* tungsten trioxide (space group P2_1/c, monoclinic), substitutional P impurity at the W site: HSE06 distance from the P atom to its nearest neighbour, O (charge +3) 1.50 Å, displacement of the P atom from the lattice site (charge +3) 0.76 Å, distance from the P atom to its nearest neighbour, O (charge +2) 1.47 Å, displacement of the P atom from the lattice site (charge +2) 0.75 Å, distance from the P atom to its nearest neighbour, O (charge +1) 1.49 Å, displacement of the P atom from the lattice site (charge +1) 0.63 Å
* surface reaction Al(CH3)2Cl_ads → Al(CH3)2_ads + Cl_ads on single-crystal W(110): r2SCAN+rVV10//rev-vdW-DF2 (remark: this method puts whole depositions too far uphill) reaction energy (each species adsorbed separately) -0.41 eV
* monoclinic hafnium oxide, substitutional Cu impurity at the Hf site, charge 0, spin 1/2, about C1 symmetry, nucleus: Cu with 4 O at 1.81 to 1.89 Å, part of the defect, 3.06 Å from the atom with the most spin: PBEsol on HSE06 geometries (remark: not checked against measurements; a lower, rearranged state exists) quadrupole coupling eQVzz/h of ⁶³Cu 75.1 MHz
* clean C54-TiSi2(001) slab, Cl atom (bonded to Ti of the surface) of reacted ClF3 (split into Cl (on Ti) and 3 × F (on Ti)), areal coverage of 0.64 per square nanometer: RPBE ΔSCF on r2SCAN+rVV10 geometries (remark: not checked against measurements; the thin slab distorts; the surface is metastable, as it has a lower form; other products may be lower) core-level Cl 2p3/2 binding-energy shift (relative to Cl bonded to 3 F in gaseous ClF3, after adding the adsorbate-free surface's work function) -10.82 eV
* the gas-phase reaction HfEt4 + H2S → HfEt3(SH) + C2H6: PBE0-D3(BJ) (remark: not checked against measurements; the barrier from the reactants' complex may be much higher) activation enthalpy at 298 K (one step, from separated reactants) -1.9 kJ/mol, activation entropy at 298 K and 1 bar (one step, from separated reactants) -169 J/(mol K)
* NiCl–NiSi(010) adsorption system (nickel/silicon surface termination, Miller indices in the b < a < c setting): rev-vdW-DF2 net Bader charge on the adsorbate -0.67 e, work function change on adsorption (one adsorbate per 1.16 nm²) 0.28 eV, highest harmonic wavenumber of the adsorbate 337 cm-1
* a Ge dangling bond (backed by two Si and one Ge) near the interface of SiO2 on relaxed Si0.5Ge0.5(001), 1.4 Å into the Si0.5Ge0.5 from interface 1: TASK (remark: one site in one model; one charge is only metastable; the same calculation in HSE06 failed its lab check on Si and SiC) transition level above valence band of Si0.5Ge0.5 (+1/0) -0.24 eV
* [Zn(C8H4O4)(H2O)5] in water, octahedral, singlet, ligand bound by 1 carboxyl O; ligand, in any protonation state: phthalate: ωB97M-V/SMD//B3LYP-D4 with no outer waters intrinsic atomic orbital charge on Zn 1.56 e, intrinsic atomic orbital charge on the phthalate ligand -1.65 e, mean intrinsic atomic orbital charge per water ligand 0.02 e, intrinsic atomic orbital charge on the most positive H 0.435 e
* OH-terminated α-Al2O3(0001) with a bridging-OH coverage of 15.3 per nm², reaction O-Hf(NEtMe)3* + H2O → O-Hf(NEtMe)2(OH)* + HNEtMe (co-reactant's ligand exchange; following O-H* + Hf(NEtMe)4 → O-Hf(NEtMe)3* + HNEtMe; the grafted Hf is bonded to one O and two OH of the surface), in-plane supercell area 1.37 nm²: rev-vdW-DF2//r2SCAN+rVV10 (remark: r2SCAN+rVV10 missed its lab check on barriers) activation barrier (from the adsorbed state) 0.85 eV, transition-state energy (relative to the separated reactants) 0.22 eV, reverse barrier (from the adsorbed products) 1.41 eV
* bare Si(100), with buckled dimers (p(2×2)) versus amorphous Si3N4 with 4.3 NH2 and 4.3 NH per nm², initial uptake of methylsilane with no inhibitor, partial pressure of the precursor: 10 Pa: transition-state theory on HSE06-D3(BJ)//r2SCAN+rVV10 (no better than guessing on published processes) (remark: r2SCAN+rVV10 missed its lab check on sticking probabilities; first steps on ideal surfaces, not a film's selectivity; one patch of a glass that a learned potential made; the slab has a lower form; this approach missed its lab check on selectivity; uptake on bare Si may be too low) log10 of the uptake rate on bare Si over that on Si3N4 (400 °C) 10.8, log10 of the uptake rate on bare Si over that on Si3N4 (500 °C) 9.5
* a 5-layer stack of BN in Ab Ca Ac Ba Ab stacking, sites lettered from the bottom, anions in capitals: LDA (remark: not checked against measurements) mean electrostatic potential at layer 2's atoms minus layer 1's (from the bottom) -129.4 mV, mean electrostatic potential at layer 3's atoms minus layer 2's (from the bottom) -6.9 mV, mean electrostatic potential at layer 4's atoms minus layer 3's (from the bottom) -143.3 mV, mean electrostatic potential at layer 5's atoms minus layer 4's (from the bottom) -19.6 mV
* am-SiO2 with a surface OH concentration of 4.1 per nm², surface O atom (bonded to Si, and to Hf of the adsorbate; level with the adsorbate-free surface's top heavy atom) beside the adsorbed product of the step O-H* + HfCl4 → O-HfCl3* + HCl, areal coverage of 0.69 per square nanometer: r2SCAN on r2SCAN+rVV10 geometries (remark: one small patch, and a learned potential made the glass; the surface is metastable, as it has a lower form; the product may have lower forms) Bader charge of O (ground state) -1.45 e, Bader charge of O (with the core hole, counting its charge) -0.83 e
* neutral Ga atom interacting with a neutral Ag atom in vacuum, gallium projectile, silver target at rest, energies in the laboratory system, classical scattering by the repulsive branch of the lowest state identified: scalar-relativistic r2SCAN (remark: not checked against measurements) nuclear stopping cross section (at 165 eV) 345 eV Å², nuclear stopping cross section (at 494 eV) 664 eV Å², nuclear stopping cross section (at 1646 eV) 1190 eV Å², nuclear stopping cross section (at 4939 eV) 1920 eV Å²
* formation of NiCl* and SiCl* from NiCl2* and Si* on Ni-terminated δ-Ni2Si(100), axes chosen so that b < a < c: harmonic transition-state theory on optB88-vdW//rev-vdW-DF2 (remark: the same calculation in rev-vdW-DF2 missed its lab check on barriers; the saddle is only one stage's, and another may be higher; DFT didn't follow the whole path) log10 of the backward rate constant in s⁻¹ (300 °C, per site at unit coverages) 10.5
* amorphous In-Ga-Zn oxide (In:Ga:Zn = 3:1:1), random atom, defect-free: r2SCAN ΔSCF (remark: not checked against measurements; a learned potential made the glass) core-level In 3d binding-energy shift (relative to its element's mean in the defect-free film, mean over 8 sites) 0.00 eV, core-level In 3d binding-energy shift (relative to its element's mean in the defect-free film, lowest of 8 sites) -0.37 eV, core-level In 3d binding-energy shift (relative to its element's mean in the defect-free film, highest of 8 sites) 0.43 eV, scatter (1σ) of the core-level In 3d binding-energy shift (over 8 sites) 0.29 eV, core-level In 3d binding-energy shift (relative to its element's mean in the defect-free film, mean over the 4 sites where it's bonded to 5 O) 0.15 eV, core-level In 3d binding-energy shift (relative to its element's mean in the defect-free film, mean over the 4 sites where it's bonded to 6 O) -0.14 eV
* fourth intermediate in the aqueous cleavage of the Si-N bond of Si(NH2)2F-NHSiH3 (a cluster model of silicon nitride) by water (helped by NH4⁺), 3 further explicit waters, etchant at 1 mol/L, associative path; at this point: adduct: B3LYP-D4/C-PCM Si-N distance (bond to the leaving group) 1.720 Å, Si-O distance (new bond) 1.643 Å, angle between the new bond and the bond to the leaving group 124 degrees
* gaseous HfCl3(OiPr)⁻, doublet, anion of: trichloro(isopropoxo)hafnium: ωB97X-D3(BJ) highest Hirshfeld spin population on one Cl atom 0.04, Hirshfeld spin population on the isopropoxo ligand 0.04
* single Cl-for-O substitution in an amorphous oxide with cation composition In:Ga:Zn = 1:3:2, charge -1, as a chloride ion, with two electrons trapped near it, with Cl bonded to Zn at 2.44 Å, Ga at 2.45 Å, Zn at 2.64 Å: r2SCAN (remark: a learned potential made the glass; the ion has left its site, so it's more like an interstitial near a neutral vacancy) highest harmonic wavenumber of the defect's atoms, with the host held 269 cm-1, Bader charge of that Cl -0.68 e
* wurtzite gallium nitride, gallium–nitrogen divacancy (Va(Ga)–Va(N)), charge -1, spin 1/2, about C1 symmetry, nucleus: Ga with 4 N at 1.95 Å, 3.49 Å from the atom with the most spin: HSE06 (remark: the isotropic part lacks core polarization) principal ⁶⁹Ga hyperfine value (smallest in size) -6.48 MHz, principal ⁶⁹Ga hyperfine value (middle in size) -7.73 MHz, principal ⁶⁹Ga hyperfine value (largest in size) -8.07 MHz
* gas-phase reaction Fe(dmap)2 + H2O → Fe(OH)(dmap) + Hdmap, dmap: 1-dimethylamino-2-propoxo: ωB97M-V//PBE0-D3(BJ) (remark: not checked against measurements; a ground state's spin is unsure) reaction enthalpy at 298 K 59.8 kJ/mol, Gibbs energy of reaction at 298 K and 1 bar 41 kJ/mol, Gibbs energy of reaction at 500 K and 1 bar 27 kJ/mol, Gibbs energy of reaction at 700 K and 1 bar 13 kJ/mol
* gas-phase reaction Co(dmap)3 + H2O → Co(OH)(dmap)2 + Hdmap, dmap: 1-dimethylamino-2-propoxo: PBE0-D3(BJ) (remark: a ground state's spin is unsure) magnitude of the transition state's imaginary frequency 952 cm-1, O-H distance in the transition state (breaking bond) 1.174 Å, Co-O distance in the transition state (breaking bond) 2.032 Å, O-H distance in the transition state (forming bond) 1.236 Å, Co-O distance in the transition state (forming bond) 1.929 Å
* N on O's site in amorphous In-Ga-Zn oxide (In:Ga:Zn = 3:2:1), at an O site originally bonded to Ga at 1.89 Å, Zn at 1.94 Å, In at 2.18 Å, In at 2.49 Å: HISS (remark: a learned potential made the glass; not checked against measurements, and a related check on crystals missed; one site in one model) transition level below conduction band (+1/-1) 1.42 eV, transition level above valence band (+1/-1) 2.01 eV
* amorphous HfO2 on amorphous SiO2, O atom (bonded to 1 Si at 1.62 Å and 2 Hf at 2.13 to 2.32 Å; 2.4 Å from the defect's centre; 1.0 Å into the amorphous HfO2 from the interface) at an O vacancy (charge 0; 2.7 Å into the amorphous HfO2 from the interface) in a stack: HSE06 ΔSCF (remark: atoms' shifts narrowly missed their lab check; one small model of the interface) core-level O 1s binding-energy shift (relative to the same atom without the defect) -0.07 eV
* pristine Pt(111), HfCl4 adsorbed on a full inhibitor layer of acetylacetone (enol) (bound by Hacac → C5H7O2* + ½ H2; 2.4 per nm²), in-plane cell area 1.67 nm²: transition-state theory on r2SCAN+rVV10 (remark: not checked against measurements; with estimated vibrations) Arrhenius activation energy of molecular desorption (250 °C) 1.14 eV, log10 of the prefactor of molecular desorption in s⁻¹ (250 °C) 17.2, log10 of the rate constant of molecular desorption in s⁻¹ (150 °C) 3.6, log10 of the rate constant of molecular desorption in s⁻¹ (250 °C) 6.2, log10 of the rate constant of molecular desorption in s⁻¹ (350 °C) 8.0
* neutral Na atom interacting with a neutral Rb atom in vacuum, lowest electronic state found, positive when Rb carries the partial positive charge: scalar-relativistic r2SCAN dipole moment (1.8 Å apart) 3.03 D, dipole moment (2 Å apart) 2.98 D, dipole moment (2.2 Å apart) 2.97 D, dipole moment (2.4 Å apart) 3.01 D, dipole moment (2.6 Å apart) 3.09 D, dipole moment (2.8 Å apart) 3.19 D
* SiMe3(OEt) adsorbed on bare Cu(111), associative (non-dissociative) adsorption at 0.67 nm⁻²: r2SCAN+rVV10 net Bader charge on the adsorbate -0.04 e, work function change on adsorption -0.81 eV
* anatase-type SnO2, stress-free, space group I41/amd, the ideal anatase cell's axes a ≤ b, single domain at 0 K and fixed strain: LDA (remark: the same calculation in r2SCAN+rVV10 missed its lab check) static permittivity along a 9.77, static permittivity along b 9.77, static permittivity along c 8.44
* HfF4(100) slab, reaction Hf* + 4 F* + 2 CO(g) → Hf vacancy + HfF4(CO)2(g) at a top Hf atom (originally bonded to 6 F), 1.52 nm² slab cell: HSE06-D3(BJ)//r2SCAN+rVV10 (remark: not checked against measurements) overall reaction energy per atom removed 2.68 eV
* equilibrium [PdCl2(H2O)2](aq) + Cl⁻(aq) ⇌ [PdCl3(H2O)]⁻(aq) + H2O: ωB97M-V/SMD//B3LYP-D4 with no outer waters (remark: this method missed its lab check; the method's mean absolute error on like measurements is 8.1 log units) log10 of the binding constant at 25 °C 9.7, standard Gibbs energy of reaction at 25 °C -55.2 kJ/mol
* gas-phase reaction cyclo[C(CH3)CH2CH2CH2CH] → cyclo[C(CH3)CHCH2CH2CH] + H: r2SCAN+rVV10//PBE0-D3(BJ) (remark: not checked against measurements) reaction enthalpy at 298 K 328.0 kJ/mol
* β-Si3N4(0001) with 6.0 Si-H and 6.0 NH per nm², reaction Si-H* + RuO4 → Si-(RuO4·H)*, 1.50 nm² cell, gas at 10 Pa: transition-state theory on rev-vdW-DF2//r2SCAN+rVV10 (remark: this method missed its lab check on sticking probabilities) log10 of the reverse rate constant in s⁻¹ (250 °C) -11.8, log10 of the reaction probability per collision (250 °C) -1.8
* Si3H8(a) + F(a) → SiH3SiH2SiH2(a) + HF(a) step at the silicon-terminated (011) plane of the MnP-type phase of RhSi (indexed with b < a < c): harmonic transition-state theory on r2SCAN+rVV10//rev-vdW-DF2 (remark: the same calculation in rev-vdW-DF2 missed its lab check on barriers; only an estimate, as no saddle converged) log10 of the forward rate constant in s⁻¹ (200 °C, per site at unit coverages) -3.3, log10 of the forward rate constant in s⁻¹ (300 °C, per site at unit coverages) -0.3, log10 of the forward rate constant in s⁻¹ (400 °C, per site at unit coverages) 1.8, log10 of the backward rate constant in s⁻¹ (300 °C, per site at unit coverages) 3.5